{"compound": "Na3GdF7", "space_group": "P1", "method": "r²SCAN", "absolute energy difference between the majority- and minority-spin VBMs [eV]": 0.39}
{"compound": "Cs2IrCl5F", "space_group": "I4mm", "method": "r2SCAN+rVV10", "absolute energy difference between the majority- and minority-spin VBMs [eV]": 0.24}